| Compound | Symmetry | Case | Functional | Remark | Result |
|---|---|---|---|---|---|
| AlN(0001) with 75% F coverage relative to the top-layer Al sites | - | surface F atom (bonded to Al, and to Zn of the adsorbate; 0.1 Å below the adsorbate-free surface's top heavy atom) beside intact adsorbed ZnEt2, at a coverage of 1.00/nm² | r²SCAN ΔSCF on r²SCAN+rVV10 geometries | its lab check passed, but had no case like this; the slab has an unscreened polarization field; the slab's own field lowers the top's lines by roughly 0.55 eV against the substrate's; at best metastable, as a reacted form is lower; a bond of the surface opens | EB(F 1s) (adsorbate-free surface E_vac = 0, calibrated to one experimental line) 691.74 eV |
| sublimation 1/2 Zr2(C12H22N2Si2)2(NMe2)4(s) → ZrC16H34N4Si2(g) | - | molecular solid, space group: C2/c, formula units per primitive cell: 2 | PBE0-D4//rev-vdW-DF2 | the same calculation in rev-vdW-DF2 missed its lab check on differences between like compounds | sublimation energy excluding zero-point and thermal contributions 154.4 kJ/mol; molar enthalpy of sublimation at T = 298 K, taken as the electronic sublimation energy minus 2RT 149.5 kJ/mol |
| MgZn3Se4 | P-43m | W on Mg's site, an ordered alloy | DD-RSH-CAM | spin-orbit coupling matters here, and is left out; less sure for a partly filled d or f shell | (+/2+) defect level above the top of the valence band 1.63 eV; (+/2+) defect level below the bottom of the conduction band 1.74 eV; (0/+) defect level above the top of the valence band 2.35 eV; (0/+) defect level below the bottom of the conduction band 1.02 eV |
| clean (110) surface of tungsten | - | W atom (in Cl4W; bonded to 4 Cl, and to 4 W of the surface) of reacted WCl6 (split into Cl4W (on W) and 2 × Cl (on W)), at a coverage of 0.88/nm² | r²SCAN+rVV10 | other products may be lower | shortest W-Cl bond distance 2.38 Å; largest bonded W–Cl distance 2.59 Å; shortest bond length W-W (to the surface) 2.57 Å; longest bond length W-W (to the surface) 3.05 Å; perpendicular height above the outermost heavy atom of the adsorbate-free substrate 2.1 Å |